DFT results

HfTaV (P3m1) was studied in GGA-PBEsol, where its cell length a equals 4.528 Å, its c equals 2.932 Å, its D_calc equals 13.09 g/cm^3, its mean nearest-neighbour (NN) spacing equals 2.738 Å and its avg. distance from V to its 11 NNs equals 2.918 Å.

Within r²SCAN, Cd incorporated on the Zn sublattice (CdZn) (site 2 of 4) in Hg2Zn4S3Se3 (P1) (1 out of 8) is found to have a cell length a of 4.030 Å, a unit cell dimension b of 6.654 Å, a c of 10.74 Å, a mean distance between the dopant and its 4 nearest neighbours of 2.582 Å and a change in cell volume per atom of 2.188 %.

Zr incorporated on the La sublattice (ZrLa) in LiLa2O3H (Immm) (5.56% Zr-doped) was studied in r²SCAN, where its cell length a equals 3.548 Å, its unit cell dimension b equals 3.751 Å, its c equals 12.87 Å, its mean distance between the dopant and its 9 nearest neighbours equals 2.406 Å and its change in cell volume per atom equals -1.384 %.

AuTeH (P-1) was studied in rVV10, where its cell length a equals 4.120 Å, its unit cell dimension b equals 6.592 Å and its c equals 6.674 Å.